monoclinic Y₆AsP₂Se₃ in C2/m, no. 12 | DFT-r2SCAN | elastic modulus c11: 183 GPa | elastic modulus c12: 29.5 GPa | elastic modulus c13: 34.2 GPa | elastic modulus c22: 156 GPa | elastic modulus c23: 69.0 GPa | elastic modulus c33: 147 GPa
rhombohedral CaLaAsSe in R3m, no. 160 | r2SCAN+rVV10 | elastic modulus c11: 110 GPa | elastic modulus c12: 31.8 GPa | elastic modulus c13: 37.8 GPa | elastic modulus c33: 91.2 GPa | elastic modulus c44: 43.3 GPa | elastic modulus c14: 10.5 GPa
monoclinic SnSe₃ in P2₁/m, no. 11 | r2SCAN+rVV10 | elastic modulus c46: 4.3 GPa
triclinic MnMoO₃(SeO₃)·H₂O in P1̄, no. 2 | r2SCAN+U | elastic modulus c24: -5.5 GPa | elastic modulus c25: -5.8 GPa | elastic modulus c26: -9.8 GPa | elastic modulus c34: -7.8 GPa | elastic modulus c35: -12.9 GPa | elastic modulus c36: -16.3 GPa
tetragonal Y₂ScAuN in P4/mmm, no. 123 | DFT-r2SCAN | elastic modulus c11: 199 GPa | elastic modulus c12: 42.1 GPa | elastic modulus c13: 62.3 GPa | elastic modulus c33: 243 GPa | elastic modulus c44: 60.0 GPa | elastic modulus c66: 65.5 GPa
AuInSn in F-43m | DFT-r2SCAN | elastic modulus c11: 96.6 GPa | elastic modulus c12: 61.1 GPa | elastic modulus c44: 17.4 GPa
orthorhombic Sb₄Se₃S₃ in Pmc2₁, no. 26 | r2SCAN+rVV10 | elastic modulus c44: 15.8 GPa | elastic modulus c55: 7.7 GPa | elastic modulus c66: 31.8 GPa
AgTaWO6 in R3 | DFT-r2SCAN | elastic modulus c15: 10.0 GPa
monoclinic OsSe₂Br₁₂ in C2/m, no. 12 | r2SCAN+rVV10 | elastic modulus c44: 7.3 GPa | elastic modulus c55: 8.1 GPa | elastic modulus c66: 3.0 GPa | elastic modulus c15: 4.4 GPa | elastic modulus c25: -1.4 GPa | elastic modulus c35: -4.1 GPa
C20H20Cl4I2N4 in P-1 | r2SCAN+rVV10 | elastic modulus c45: 2.2 GPa | elastic modulus c46: 2.1 GPa | elastic modulus c56: -2.3 GPa
triclinic RbTiBr₃ in P1̄, no. 2 | r2SCAN+U+rVV10 | elastic modulus c11: 37.8 GPa | elastic modulus c12: 10.4 GPa | elastic modulus c13: 10.1 GPa | elastic modulus c22: 33.9 GPa | elastic modulus c23: 12.8 GPa | elastic modulus c33: 34.0 GPa
triclinic Nb₁₂MoO₃₃ in P1, no. 1 | DFT-r2SCAN | elastic modulus c24: -45.5 GPa | elastic modulus c25: -0.3 GPa | elastic modulus c26: -0.2 GPa | elastic modulus c34: 48.5 GPa | elastic modulus c35: -0.1 GPa | elastic modulus c36: 0.1 GPa